Within HSE06, GeSiB38As38 in P1 is found to have a theoretical band gap of 1.57 eV.
molybdic anhydride in P6_3 was studied in HSE06, where its theoretical band gap equals 3.73 eV. Measurements on MoO3 (α, orthorhombic, Pnma) find an optical gap of 3.1 eV (powder, 298 K, approximate, UV-Vis diffuse reflectance).
MgTi3Pt4Ge4 in P-43m was studied in r2SCAN, where its theoretical band gap equals 0.00 eV.
Within HSE06, potassium metaniobate in Amm2 is found to have a theoretical band gap of 3.33 eV.
Within HSE06, CaAlO(BO3) in Ccc2 is found to have a theoretical band gap of 6.59 eV.
La2Ac4O6Te3 in Fmmm was studied in DD-r2SCANH with spin-orbit coupling, where its theoretical band gap equals 3.22 eV.
Within HSE06, ZnPtO3 in R-3 is found to have a theoretical band gap of 3.31 eV.
RbNaSnSbBr in R3m was studied in HSE06+D3, where its theoretical band gap equals 1.67 eV.